Simulation summary

We ran r2SCAN on monoclinic SrMg₉Ag₃ in C2/m and found that its field gradient Vzz (Sr) is 0.93 ×10²¹ V/m², its field gradient's asymmetry (Sr) is 0.71, its quadrupole coupling size (Sr) is 6.88 MHz and its highest NQR line (Sr) is 1.10 MHz.

We ran r2SCAN on orthorhombic Ru₅Al₆Ge in Immm and found that its field gradient Vzz (Ge) is 7.50 ×10²¹ V/m², its field gradient's asymmetry (Ge) is 0.16, its quadrupole coupling size (Ge) is 35.5 MHz and its highest NQR line (Ge) is 5.91 MHz.

When monoclinic Ni₈PdPt₆ in C2/m is calculated with r2SCAN, the field gradient Vzz (Pd) is 3.37 ×10²¹ V/m², the field gradient's asymmetry (Pd) is 0.18, the quadrupole coupling size (Pd) is 53.8 MHz and the highest NQR line (Pd) is 16.0 MHz.

When orthorhombic RbSrCl₃ in Pnma is calculated with r2SCAN+rVV10, the field gradient Vzz (Rb) is -1.88 ×10²¹ V/m², the field gradient's asymmetry (Rb) is 0.50, the quadrupole coupling size (Rb) is 6.06 MHz, the highest NQR line (Rb) is 3.15 MHz, the field gradient Vzz (Sr) is -0.64 ×10²¹ V/m² and the field gradient's asymmetry (Sr) is 0.89.